With DFT (PBEsol), we obtain for KSnH (No. 11) a me* of 0.13 m_0. Calculations on MgPb2SnTe3S (No. 6) with optB86b-vdW yield a me* of 0.15 m_0. Calculations on Pb2SrHf2O7 (I4/mmm) with HLE16 yield a me* of 0.78 m_0. With mBEEF, we obtain for K3In2Cl5 (No. 139) a me* of 0.45 m_0. With TASK, we obtain for Zr2Sn2PtS10 (P-3m1) a me* of 0.72 m_0. With DFT (PBEsol), we obtain for Ca2AuN (No. 166) (remark: doubtful) a me* of 0.13 m_0. Calculations on Bi4O4TeS (No. 65) with LAK yield a me* of 0.19 m_0. Calculations on ScInAlN3 (P3m1) with MS-B86bl yield a me* of 0.54 m_0. Calculations on NaLi3HfS4 (No. 215) with vdW-DF3-opt1 yield a me* of 1.04 m_0. Calculations on NaAgLi2ZrO4 (Cm) with SG4 yield a me* of 0.57 m_0. Calculations on LaGaSeS (No. 6) with r2SCAN+D3(BJ) yield a me* of 0.48 m_0. With DFT (PBEsol), we obtain for As2Se5 (No. 43) (remark: doubtful) a me* of 1.15 m_0.